Calculations on a (001) film of MoGe2 (about 12 Å thick, with Si for the outermost Ge) with r²SCAN yield a work function Φ of 4.52 eV.

With LDA, we obtain for the C2HfZr (110) surface [P4/mmm] (d_slab = 9.4 Å) a work function Φ of 4.29 eV.

Calculations on a thin film exposing the (110) face of Co (thickness ≈ 9 Å) with PBEsol yield a work function Φ of 4.55 eV.

With PBE+D3(BJ), we obtain for a two-dimensional structure of SeTeZr [P3m1] (1L) a work function Φ of 4.88 eV.